At the PBE0-D3(BJ)//ωB97X-D3(BJ) level, gaseous SiMeF2 (name: difluoro(methyl)silicon) (remark: not checked against measurements) shows a vertical IP of 9.03 eV, an adiabatic ionization energy of 7.74 eV, an electron affinity at the fixed neutral geometry of 0.84 eV and a vertical detachment energy (VDE) of the anion of 2.06 eV.